DFT results

MoZrNb$_2$O$_8$ in Pmm2 / PET-OMat-S (machine-learned potential) / bulk modulus 182 GPa
zirconium mononitride in Fm$\bar{3}$m, in the TiN lattice / DFT-PBEsol / bulk modulus 674 GPa; vs lab value: unstrained ZrN (cubic rocksalt, Fm-3m): bulk modulus = 249 GPa
V$_2$SrBaO$_6$ in P$\bar{6}$m2 / CHGNet 0.3.0 (machine-learned potential) / bulk modulus 65 GPa
alpha-elemental tin / DFT-PBE / bulk modulus 36 GPa; vs lab value: bulk modulus = 42.5 GPa (semiconducting form)
MgZnSiO4 in I212121 / rigid-ion Morse (force field) / bulk modulus 130 GPa
Ti$_2$NiMgO$_6$ in R3 / rigid-ion Morse (force field) / bulk modulus 170 GPa
ZnMgSi$_2$O$_6$ in R3 / SevenNet-l3i5 (machine-learned potential) / bulk modulus 186 GPa
HfSSe in R3m / r2SCAN+rVV10 / bulk modulus 41 GPa
Sb$_2$Si$_2$O$_7$ in Fd$\bar{3}$m / SevenNet-0 (machine-learned potential) / bulk modulus 233 GPa
In$_2$PSb in P$\bar{4}$m2 / DFT-r2SCAN / bulk modulus 53 GPa
Ta$_2$Li$_{16}$As$_8$O in R$\bar{3}$ / MACE-MPA-0 (machine-learned potential) / bulk modulus 39 GPa
cubic calcium zirconium oxide in Pm$\bar{3}$m / DFT-PBEsol / bulk modulus 167 GPa; vs lab value: CaZrO3 (GdFeO3-type perovskite, Pnma): bulk modulus = 154 GPa (isothermal, from high-pressure compression)
L12 Al$_3$Lu / PET-OMAD-S (machine-learned potential) / bulk modulus 64 GPa
ZnHfO3 in R3c / SevenNet-l3i5 (machine-learned potential) / bulk modulus 147 GPa
NbTaC2 in P4/mmm / DFT-r2SCAN / bulk modulus 326 GPa
In$_3$ClBr$_2$ in P$\bar{6}$m2 / DFT-PBEsol / bulk modulus 18 GPa